DFT results

Calculations on the F–Ga complex (F_{O}–Ga_{Hf}) in HfZrO4 [Pc, No. 7] (polar orthorhombic phase, Hf and Zr in alternate (001) planes, charge +1, spin 1/2, on the O site with 2 Hf and 1 Zr at a mean 2.11 Å, about C1 symmetry, nucleus: O with 1 Ga at 1.95 Å and 2 Zr at 2.05 to 2.20 Å, 2.76 Å from the atom with the most spin) with HSE06 (remark: a lower, rearranged state exists) yield an isotropic ¹⁷O hyperfine coupling a of -4.12 MHz, an axial ¹⁷O hyperfine coupling b (A∥ = a + 2b) of -4.82 MHz, a quadrupole coupling eQVzz/h of ¹⁷O of -3.02 MHz, a field-gradient asymmetry η of 0.68, a net spin on the atom (in its Voronoi cell) of 0.025 electrons and a net s spin on the atom (in its PAW sphere) of 0.001 electrons.
Calculations on the reaction SiCl3* → SiCl2* + Cl* (further dissociation; following Si2Cl6 → SiCl3* + SiCl3*; the grafted Si is bonded to one O of the surface; SiCl3 = trichlorosilyl) on adsorbate-free monoclinic HfO2(-111) (1.31 nm² surface cell) with transition-state theory on ωB97M-V//r2SCAN+rVV10 (remark: not checked against measurements) yield a log10 of the rate constant of crossing the barrier in s⁻¹ (100 °C) of 0.8, a log10 of the rate constant of crossing the barrier in s⁻¹ (200 °C) of 3.2, a log10 of the rate constant of crossing the barrier in s⁻¹ (300 °C) of 4.7 and a log10 of the rate constant of crossing the barrier in s⁻¹ (400 °C) of 5.8.
With ωB97X-D3(BJ), we obtain for the gas-phase reaction HfCpCl3 + SiF(OSiH3)3 → HfCpCl2F + SiCl(OSiH3)3 (second reactant: a molecular model of a fluoride; surface modeled: silica) a reaction entropy at 298 K and 1 bar of 6.7 J/(mol K).
Calculations on an ordered monolayer of the carboxylic acid C3H6O2 (R-COOH → RCOO* + ½ H2, R = ethyl) on clean Au(111) single-crystal surface with optB88-vdW on rev-vdW-DF2 geometries (remark: this kind of calculation missed its lab check; without the herringbone reconstruction) yield a packing density with the lowest energy per molecule (out of 3.92, 4.58 and 5.49) of 4.58 molecules/nm².
Calculations on a 3-atom Mn cluster on TiN(111) capped by 1 ML F occupying the N sites of the following layer (no reaction with the surface) with PBEsol (remark: the same calculation in r2SCAN+rVV10 missed its lab check; rests on an intact structure that is metastable against reacting with the surface; its magnetic state differs between methods; an idealized termination) yield an energy of the heaped or upright form less the flat-lying form of -0.36 eV.
Calculations on the gas-phase ligand exchange PtH2(CH3)Cp + SiH4 → PtH3Cp + SiH3CH3 with ωB97X-D3(BJ) yield a reaction entropy at 298 K and 1 bar of 28.8 J/(mol K) and a zero-point contribution to the reaction enthalpy of 1.2 kJ/mol.
With HISS + one-dimensional multiphonon theory with HSE06 coupling, we obtain for As substituting for O in B4 ZnO (M_tot = 1 μ_B at q = 0, M_tot = 0 μ_B at q = -1) (remark: other routes probably dominate; such values missed their lab check badly, and real capture can be far faster) a direct multiphonon capture cross-section at 300 K (electron capture at charge 0) of 1.2e-17 cm².
With HSE06, we obtain for the Ga–Ni complex (Ga_{Si}–Ni_{i}) in diamond cubic Si [Fd-3m, No. 227] (charge 0, spin 1/2, about Cs symmetry, nucleus: Si with 1 Ni at 2.33 Å, 3 Si at 2.34 to 2.37 Å and 1 Ga at 2.55 Å, 2.33 Å from the atom with the most spin, mean of 2 alike) (remark: the isotropic part lacks core polarization) a principal ²⁹Si hyperfine value (smallest in size) of 5.45 MHz, a principal ²⁹Si hyperfine value (middle in size) of 8.90 MHz and a principal ²⁹Si hyperfine value (largest in size) of -22.9 MHz.